compound  system  theory  interatomic distance in the H–O bond to the surface before momentum transfer [Å]  Bader partial charge on the recoil hydrogen atom before it is kicked [e]  mean Bader charge ⟨q_O⟩ of its bonding partners before the recoil [e]
4H-SiC(0001), with one OH on each top Si atom  recoil ejection of H from the surface, T = 0 K, cell area A = 0.98 nm², outward recoil ⊥ surface, outermost H bound to 1 surface O  DFT (r2SCAN)  0.97  0.67  -1.47